DFT results

[r2SCAN+rVV10//rev-vdW-DF2] elementary step cyclo-C6* → open-chain C6* over Mo(110), chain-C6: a chain of bare carbon atoms, ring-C6: a ring of bare carbon atoms (remark: the same calculation in rev-vdW-DF2 missed its lab check; the saddle has no imaginary mode on a rigid slab; the barrier may be too low, as DFT didn't follow the whole path): forward activation barrier from the adsorbed reactant = 0.79 eV
[RPBE//rev-vdW-DF2] formation of CH* and adsorbed atomic carbon from CHC* on ruthenium (0001) precovered with N at an areal density of 3.9 at./nm², 1.02 nm² cell (remark: the layer rearranges into a higher form than its reference, and a lower one may exist; the search may have missed a lower arrangement of the layer): forward activation barrier from the adsorbed reactant = 1.22 eV, Ea of the reverse step, with the products adsorbed apart as the reference = 0.90 eV, transition-state energy relative to that on the clean surface, both referenced to the gas phase = 0.97 eV
[r2SCAN+rVV10//rev-vdW-DF2] *CH3CHCH2 → *CH3CHCH + *H over Rh(111) (remark: the same calculation in rev-vdW-DF2 missed its lab check; the slab's lower magnetic state isn't used): forward activation barrier from the adsorbed reactant = 0.41 eV, Ea,app (from the gas-phase reactant) = -1.13 eV